Computed values

3C-silicon carbide [F-43m, cubic], titanium-for-silicon substitution (Ti_Si), neutral, 1e20 defects/cm³ / HSE06 (partly with r2SCAN force constants) + T-matrix and Boltzmann transport (remark: the same calculation in r2SCAN missed its lab check; may not be converged in the phonon mesh; from a small supercell, whose images affect the defect strongly) / relative reduction in κph (300 K): 46 % / Δ(1/κ) at 300 K: 1.6 m K/kW
cubic diamond (carbon), interstitial arsenic (As_i), charge +1, 2 unpaired electrons, no free-carrier scattering, 1e20 defects/cm³ / PBEsol (partly with r2SCAN force constants) + T-matrix and Boltzmann transport (remark: the same calculation in r2SCAN missed its lab check on dopants that give free carriers; leaves out scattering by the defect's spin or reorientation; from a small supercell, whose images affect the defect strongly) / relative reduction in κph (300 K): 83 % / Δ(1/κ) at 300 K: 2.1 m K/kW